First-principles data

At the RPBE-D3//r²SCAN+rVV10 level, HNMe2 adsorbed on hydroxylated monoclinic ZrO2(-111), with 4.5 bridging OH per nm² (molecular adsorption, coverage 0.75 nm⁻²) (remark: not checked against measurements) shows an adsorption energy (negative if bound) of -1.24 eV.
According to HISS, N_O in a-Ga₂O₃ (remark: a learned potential made the glass; not checked against measurements, and a related check on crystals missed) has a standard deviation of the (+1/-1) charge transition level over sites of 0.26 eV and a standard deviation σ of the site-resolved (+1/-1) charge-state transition levels referenced to the valence-band maximum of 0.29 eV.
At the RPBE ΔSCF on r²SCAN+rVV10 geometries level, an N atom (in H7NSi3; bonded to 3 Si, and to Si of the surface) of reacted trisilylamine (split into H7NSi3 (on Ni and Si), H (on Si) and H (on Ni)) on clean (010)-oriented NiSi surface (Pnma convention, b shorter than a and c) (adsorption density 0.89 nm⁻²) (remark: not checked against measurements; the thin slab distorts; the surface is metastable, as it has a lower form; other products may be lower) shows a N 1s binding energy shift relative to N bonded to 3 Si in gas-phase SiH₃(NSi₂H₆), with the work function of the adsorbate-free surface added of -0.89 eV.
At the GGA-PBEsol level, a 4-atom Al cluster on Cu(100) (lowest form found, unreacted with the surface) (remark: the same calculation in r2SCAN+rVV10 missed its lab check; a larger cell may hold a lower, longer shape) shows a cluster binding energy per atom vs. separated adatoms on the surface (positive = bound) of 0.21 eV, an energy cost of splitting off one atom as an isolated adatom of 0.48 eV, an E_form per atom (vs. bulk metal) of -0.25 eV, an average energy per atom needed to remove all atoms of the cluster from the surface to vacuum as free atoms of 4.06 eV and a fragmentation energy into adsorbed clusters of 2 and 2 atoms of 0.59 eV.